Simulation summary

* Ba8S7O [P-3m1]: PBEsol mixing energy relative to BaO and BaS in the P63/mmc structure 53.51 meV per atom, hole effective mass (harmonic mean over directions) 0.453 mₑ